formula; system; theory; remark; result
clean (2×2) adatom-reconstructed Si(111) surface, with rest atoms, after uptake of 7.8 H atoms/nm²; lateral cell area of 1.53 nm²; r2SCAN+rVV10; a rebuilt layer, which a real surface needn't reach; "mean net atomic charge (Bader) of added H with 1 Si neighbors -0.66 e; d(H-Si), mean for added H bonded to 1 Si 1.493 angstrom"
initially bare Si0.5Ge0.5(100), with buckled dimers (p(2×2)), after adsorbing 3.3 F per nm²; lateral cell area of 1.23 nm²; r2SCAN+rVV10; one random arrangement of the alloy; "mean net atomic charge (Bader) of added F with 1 Si neighbors -0.88 e; d(F-Si), mean for added F bonded to 1 Si 1.608 angstrom"
initially clean W(110) after adsorption of 1.2 Cl atoms per nm²; lateral cell area of 0.85 nm²; r2SCAN+rVV10; -; "mean net atomic charge (Bader) of added Cl with 3 W neighbors -0.64 e; d(Cl-W), mean for added Cl bonded to 3 W 2.545 angstrom"
rearranged form of bare monoclinic HfO2(001), after replacing 5.7 O per nm² by S; lateral cell area of 1.05 nm²; r2SCAN+rVV10; a rebuilt layer, which a real surface needn't reach; "mean net atomic charge (Bader) of added S with 2 Hf neighbors -1.12 e; d(S-Hf), mean for added S bonded to 2 Hf 2.459 angstrom"